DFT results

pristine cobalt (0001) substrate, surface Co atom (bonded to 9 Co, and to C of the adsorbate; 0.1 Å above the adsorbate-free surface's top heavy atom) beside intact adsorbed Pt(MeCp)Me3, coverage 1.19 per nm² by PBEsol ΔSCF on r²SCAN+rVV10 geometries (remark: its lab check passed, but had no case like this; at best metastable, as a reacted form is lower; about the mean of a spin-split line) => core-level Co 2p3/2 binding-energy shift (relative to the substrate's own line) -0.14 eV
pristine platinum (111) substrate, Co atom (in C11H10Co2O5; bonded to 4 C, and to 2 Pt of the surface) of the adsorbed product of the step CCTBA → CO* + C11H10Co2O5* (CCTBA dissociates at its Co-C bond), coverage 0.94 per nm² by r²SCAN ΔSCF on r²SCAN+rVV10 geometries (remark: not checked against measurements; the program warned about the relaxation's electronic state; the product may have lower forms; less sure for a transition metal in a compound) => core-level Co 2p3/2 binding-energy shift (relative to Co bonded to 5 C and Co in gaseous CCTBA, after adding the adsorbate-free surface's work function) -2.20 eV, initial-state part of the Co 2p3/2 shift (relative to Co bonded to 5 C and Co in gaseous CCTBA, after adding the adsorbate-free surface's work function) 0.22 eV, final-state (screening) part of the Co 2p3/2 shift (relative to Co bonded to 5 C and Co in gaseous CCTBA, after adding the adsorbate-free surface's work function) -2.42 eV